Task: estimate the hybrid DFT (HSE06) result for A15 Cr3Pt.
Answer: mean density of states in a window of roughly ±0.4 eV centred on EF 1.063 states/eV per atom

Task: estimate the r2SCAN+rVV10 result for a NiCu4Al2(11-20) slab (R3m, #160) (6.6 Å slab).
Answer: vacuum work function 4.47 eV

Task: estimate the DFT (r2SCAN) result for the point defect v_Si[0] (site 1 of 4) in Ti5Nb5Si6 (Cm, #8) (supercell size: 48 atoms).
Answer: mean density of states in a window of roughly ±0.4 eV centred on EF 0.736 states/eV per atom

Task: estimate the PET-OMat-S (machine-learned potential) result for the point defect Cu_Al[0] in L21 ScCu2Al (32-site supercell, all Δμ = 0 relative to the elemental phases).
Answer: formation energy E_f 1.14 eV